DFT results

LDA gives the MnCoPtNi(110) surface (space group Pmm2, #25) (d_slab = 8.5 Å) a density of states within about 0.2 eV of the Fermi level of 1.288 states/eV per atom, a spin polarisation near the Fermi level of -25.52 % and a largest spin moment on one atom of 3.653 μB.

SevenNet-l3i5 (machine-learned potential) gives IrPtSi2 (space group P21/m) a bulk modulus of 178 GPa.

BKS (force field) gives a (110)-oriented surface of orthorhombic tridymite (SiO2) (space group C222_1, #20) (d_slab = 13.1 Å) a surface energy of 2.07 J/m². In the lab, SiO2 (amorphous, fused silica) shows a mean surface energy of 0.3 J/m² (approximate, solid-vapour).

GLLB-SC predicts that InScO3 (space group C2/m, #12) has a calculated band gap of 5.50 eV.

PET-MAD-S 1.6 (machine-learned potential) predicts that In_Nb in NbWSe3Te (space group P3m1, #156) (substituted fraction x = 1/4) (remark: doubtful: it includes the strain energy of another functional's geometry) has a substitution energy of 3.04 eV.

revPBE gives PdNiAl3 (space group P3m1) a density of states within about 0.4 eV of the Fermi level of 0.259 states/eV per atom.

r²SCAN predicts that the WMo2Si6(001) surface (space group C222, #21) (d_slab = 19.7 Å) has a surface energy of 2.05 J/m².

PBE+D3 gives the (100) surface of orthorhombic MgSiN2 (space group Pna21) (10.6 Å film) an ionization potential of 4.86 eV.

GGA-PBE gives Va_Si^{×} (next to 4 Ge) in Sn2Si3Ge5 (space group Cm, #8) (30-atom supercell) a density of states within about 0.4 eV of the Fermi level of 0.238 states/eV per atom.

PBE0 gives Ni_Zn^{×} (6-fold site) in Ni3Zn2O8 (space group P6_3mc, #186) (26-atom supercell) a calculated widest gap near the Fermi level of 2.178 eV, a calculated gap between filled and empty levels of 2.178 eV, a net spin moment of the cell of 2 μB and a largest spin moment on one atom of 1.620 μB.

LDA predicts that S_Sn^{×} (site 2 of 2) in Ti2Sn2S7Te (space group Pm, #6) (24-atom supercell) (remark: doubtful) has a density of states within about 0.4 eV of the Fermi level of 0.178 states/eV per atom.

GGA-PBE predicts that Ta3Nb3C5N (space group C2) has a volume of 12.1 Å³ per atom.

GGA-PBEsol gives the InBP2(11-20) surface (space group R3m, #160) (d_slab = 3.6 Å) a mean distance to the nearest neighbour of 2.036 Å, a distance between the film's outermost nuclei of 2.687 Å and a shortest distance between two atoms of 1.863 Å.

r2SCAN+D4 predicts that a sheet of InSb3Se2Te4 (space group Pm) (1 layer) (remark: doubtful) has an ionization potential of 4.89 eV.

GGA-PBEsol gives the LiGaS2(11-20) surface (space group P3m1, #156) (d_slab = 11.4 Å) a mean distance to the nearest neighbour of 2.255 Å, a distance between the film's outermost nuclei of 10.57 Å and a shortest distance between two atoms of 2.140 Å.

rev-vdW-DF2 predicts that Sn2Ge2Se2STe (space group Pm, #6) has an energy of formation of -0.31 eV per atom.

SevenNet-0 (machine-learned potential) gives Va_Na^{×} (site 4 of 4) in Na6Cl5Br (space group P2/m, #10) (24-atom supercell, referenced to the pure elements) a defect formation energy of 3.51 eV.

GGA-PBE predicts that Va_N^{×} (site 4 of 4) in alpha-Ge3N4 (N-rich limit, 28-atom supercell) has a defect formation energy of 2.49 eV.

r2SCANh gives the Cs2AuCuO2(010) surface (space group C2/m, #12) (d_slab = 5.8 Å) a calculated band gap of 1.79 eV.

GGA-PBE predicts that the Pd2GeSi(100) surface (space group Pmn2_1, #31) (d_slab = 5.2 Å) has a mean distance to the nearest neighbour of 2.438 Å, a distance between the film's outermost nuclei of 3.338 Å and a shortest distance between two atoms of 2.394 Å.

revPBE gives Ni2PdAu (space group Pmm2, #25) (remark: doubtful: the average over energy may be far from the value at the Fermi level itself, and can even change the other way) a density of states within about 0.4 eV of the Fermi level of 1.429 states/eV per atom and a spin polarisation near the Fermi level of -70.45 %.

PBE+D3(BJ) predicts that Bi_Ti in ZrTiS4 (space group P-3m1, #164) (substituted fraction x = 1/4) has a lattice constant a of 3.601 Å, a lattice constant c of 11.11 Å, a mean distance from the doped site to its 6 nearest neighbours of 2.672 Å and a change in volume per atom of 4.162 %.

GGA-PBE predicts that SrCaHfZrO6 (space group I-4, #82) (remark: doubtful: the cell and its end members may not have kept one structure) has an energy of mixing from SrCaHf2O6 and SrCaZr2O6 in the I-42m structure of 0.113 meV/atom.

LDA gives the (11-20) surface of CdHgSSe (space group R3m) (4.2 Å film) a mean distance to the nearest neighbour of 2.462 Å, a distance between the film's outermost nuclei of 2.663 Å and a shortest distance between two atoms of 2.426 Å.